Computed values

Task: estimate the LDA result for the (11-20) facet of Zr4Sn2CN [P-3m1] (6.6 Å thin film).
Answer: average DOS within approximately ±0.2 eV of the Fermi level 0.659 states/eV per atom

Q: What does r²SCAN give for the (100) facet of Y3CBi [P4/mbm] (10.3 Å thin film)?
A: The average DOS within approximately ±0.2 eV of the Fermi level is 0.757 states/eV per atom.

Task: estimate the HSE06 result for the (110) facet of La2CrGa6 [Fm-3m] (9.4 Å thin film) (remark: not the ground state).
Answer: average DOS within approximately ±0.2 eV of the Fermi level 0.363 states/eV per atom, DOS spin polarization near EF -7.70 % and largest on-site spin moment 3.920 μB

Q: What does r²SCAN give for the (001) surface of Pt4Ag [C2/m] (12.0 Å film)?
A: The average DOS within approximately ±0.2 eV of the Fermi level is 1.373 states/eV per atom.

Q: What does HISS give for a (100) film of ScNiC2 (film thickness ~8 Å)?
A: The average DOS within approximately ±0.2 eV of the Fermi level is 0.255 states/eV per atom.

Task: estimate the r²SCAN result for the (0001) facet of Ba4Au3 [R-3m] (9.1 Å thin film).
Answer: average DOS within approximately ±0.2 eV of the Fermi level 1.096 states/eV per atom

Q: What does HSE06 give for the (0001) facet of Ti6Sn2O [P-3m1] (18.9 Å thin film)?
A: The average DOS within approximately ±0.2 eV of the Fermi level is 0.578 states/eV per atom.

Q: What does r²SCAN give for the (110) facet of Ti2TaZn [P4/mmm] (6.8 Å thin film) (remark: doubtful: the cells may differ in a second way, such as a distortion that only some of them made, so their differences needn't come from the stated change)?
A: The average DOS within approximately ±0.2 eV of the Fermi level is 1.217 states/eV per atom.

Task: estimate the HSE06 result for the (100) facet of LaCoBN [P4/nmm] (5.5 Å thin film).
Answer: average DOS within approximately ±0.2 eV of the Fermi level 0.206 states/eV per atom

Q: What does MS-B86bl give for the (001) facet of Ag3TeS3 [P21/m] (8.1 Å thin film)?
A: The average DOS within approximately ±0.2 eV of the Fermi level is 0.304 states/eV per atom.

Q: What does GGA-PBEsol give for the (10-10) facet of BaLaTe2 [R-3m] (5.4 Å thin film)?
A: The average DOS within approximately ±0.2 eV of the Fermi level is 0.927 states/eV per atom.

Q: What does vdW-DF give for LaHf2Ir2 [I4/mmm]?
A: The average DOS within approximately ±0.2 eV of the Fermi level is 0.834 states/eV per atom.

Q: What does rev-vdW-DF2 give for a (101) film of NiCuIn4 (about 7 Å thick ({111} on the underlying cubic axes), with Au for the outermost In)?
A: The average DOS within approximately ±0.2 eV of the Fermi level is 0.434 states/eV per atom.

Task: estimate the r²SCAN result for the (11-20) facet of LuPtP [P-6m2] (6.1 Å thin film).
Answer: average DOS within approximately ±0.2 eV of the Fermi level 0.296 states/eV per atom

Q: What does HSE12 give for the (110) facet of AgCu3 [P4/mmm] (9.5 Å thin film)?
A: The average DOS within approximately ±0.2 eV of the Fermi level is 0.199 states/eV per atom.

Task: estimate the optB88-vdW result for the (0001) surface of Pt2AuTe3 [P-3m1] (5.1 Å film).
Answer: average DOS within approximately ±0.2 eV of the Fermi level 0.328 states/eV per atom